Crystal; Space group; System; Method; Remark; Result
diamond cubic Si; Fd-3m; Au on Si's site next to interstitial O, charge +1, Cs symmetry, local vibrational mode: the highest of 2, an asymmetric Si-O-Si stretch; PBEsol at r2SCAN's lattice; -; harmonic mode frequency ω (64-site supercell, Brillouin zone sampled at one point) 1038 1/cm
the reaction SiHN(C(CH3)(NCH3))(CH3)* → Me-amd* + SiH* on Si-terminated NiSi2(111); -; Me-amd: N,N'-dimethylacetamidinate; rev-vdW-DF2; not checked against measurements; ΔE_rxn (species adsorbed separately) 0.01 eV
gaseous Si(NCO)4; -; name: tetrakis(isocyanato)silane; ωB97M-V//ωB97X-D3(BJ); -; "C 2p weight in the excess-electron MO of the relaxed anion 29 %; O 2p weight in the excess-electron MO of the relaxed anion 23 %; N 2p weight in the excess-electron MO of the relaxed anion 19 %; C 2s weight in the excess-electron MO of the relaxed anion 16 %; weight of the relaxed anion's excess-electron orbital outside the span of the occupied free-atom shells 11 %; r_rms (added-electron orbital, anion at its optimized geometry) 1.6 Å"
H-transfer step from adsorbed CH3NC(CH2)NCH3 to the Ru(10-11) surface, CH3NC(CH2)NCH3* → CH3NC(CH2)NCH2* + H*; -; -; optB88-vdW//rev-vdW-DF2; the same calculation in rev-vdW-DF2 missed its lab check; activation barrier relative to the adsorbed reactant 0.70 eV